Computed values

- gas-phase oxidative addition Mo(CH2CHCH2)Cp(CO) + CH4 → MoH(CH2CHCH2)(CH3)Cp(CO): ωB97X-D3(BJ) Hirshfeld charge of Mo in the first reactant 0.43 e, C–H bond length (reacting bond, second reactant) 1.10 Å, Mayer's bond order for the reacting carbon-hydrogen bond in the second-listed reactant 1.00, Hirshfeld atomic charge q(C) in the second reactant -0.17 e